Simulation summary

With r2SCAN+rVV10, we obtain for Cr2S2IBr (space group Pmm2) (at 600 K) a lattice component of thermal conductivity (κl) of 3.6 W/(m·K), a phonon thermal conductivity of the isotopically pure crystal of 3.6 W/(m·K), a lattice thermal conductivity of a polycrystal with 100 nm grains of 2.8 W/(m·K), a thermal diffusivity of the lattice of 2.1 mm²/s, a heat capacity at constant volume (Cv) of 1.69 MJ/(m³ K) and a heat-capacity-weighted relative anharmonic linewidth (% of phonon frequency) of 2.3.

With r2SCAN+rVV10, we obtain for BeCdTe2 (space group Pmc21, orthorhombic) (at 300 kelvin) a lattice component of thermal conductivity (κl) of 7.0 W/(m·K), a phonon thermal conductivity of the isotopically pure crystal of 7.2 W/(m·K), a lattice thermal conductivity of a polycrystal with 100 nm grains of 3.4 W/(m·K), a thermal diffusivity of the lattice of 5.2 mm²/s, a heat capacity at constant volume (Cv) of 1.35 MJ/(m³ K) and a heat-capacity-weighted relative anharmonic linewidth (% of phonon frequency) of 0.87.

With r2SCAN meta-GGA, we obtain for NOSe2Tb3 (space group C2/m, monoclinic) (at 600 kelvin) a lattice component of thermal conductivity (κl) of 2.1 W/(m·K), a phonon thermal conductivity of the isotopically pure crystal of 2.1 W/(m·K), a lattice thermal conductivity of a polycrystal with 100 nm grains of 1.7 W/(m·K), a thermal diffusivity of the lattice of 1.1 mm²/s, a heat capacity at constant volume (Cv) of 1.91 MJ/(m³ K) and a heat-capacity-weighted relative anharmonic linewidth (% of phonon frequency) of 2.7.

With r2SCAN+U, we obtain for F6Ni2Pd (space group P-31m, trigonal) (at 600 kelvin) a lattice component of thermal conductivity (κl) of 4.5 W/(m·K), a phonon thermal conductivity of the isotopically pure crystal of 4.5 W/(m·K), a lattice thermal conductivity of a polycrystal with 100 nm grains of 3.5 W/(m·K), a thermal diffusivity of the lattice of 1.4 mm²/s, a heat capacity at constant volume (Cv) of 3.32 MJ/(m³ K) and a heat-capacity-weighted relative anharmonic linewidth (% of phonon frequency) of 3.4.

Calculations on 4H-Ge (space group P63/mmc, hexagonal) (at 600 kelvin) with r2SCAN meta-GGA yield a lattice component of thermal conductivity (κl) of 21 W/(m·K), a phonon thermal conductivity of the isotopically pure crystal of 22 W/(m·K), a lattice thermal conductivity of a polycrystal with 100 nm grains of 10 W/(m·K), a thermal diffusivity of the lattice of 12 mm²/s, a heat capacity at constant volume (Cv) of 1.78 MJ/(m³ K) and a heat-capacity-weighted relative anharmonic linewidth (% of phonon frequency) of 1.0.

Calculations on Lu7O12Y (space group I212121, orthorhombic) (at 300 kelvin) with r2SCAN meta-GGA yield a lattice component of thermal conductivity (κl) of 12 W/(m·K), a phonon thermal conductivity of the isotopically pure crystal of 12 W/(m·K), a lattice thermal conductivity of a polycrystal with 100 nm grains of 5.1 W/(m·K), a thermal diffusivity of the lattice of 4.9 mm²/s, a heat capacity at constant volume (Cv) of 2.39 MJ/(m³ K) and a heat-capacity-weighted relative anharmonic linewidth (% of phonon frequency) of 1.3.

With r2SCAN meta-GGA, we obtain for Ba2(BO3)Br (space group P-3m1) (at 600 K) a lattice component of thermal conductivity (κl) of 0.99 W/(m·K), a phonon thermal conductivity of the isotopically pure crystal of 1.0 W/(m·K), a lattice thermal conductivity of a polycrystal with 100 nm grains of 0.84 W/(m·K), a thermal diffusivity of the lattice of 0.55 mm²/s, a heat capacity at constant volume (Cv) of 1.79 MJ/(m³ K) and a heat-capacity-weighted relative anharmonic linewidth (% of phonon frequency) of 6.7.

With r2SCAN meta-GGA, we obtain for Cu2Se2SiTe2Zn (space group Fmm2, orthorhombic) (at 300 kelvin) a κL,a of 5.1 W/(m·K), a lattice thermal conductivity along the b axis of 6.1 W/(m·K) and a c-axis phonon thermal conductivity kph of 5.1 W/(m·K).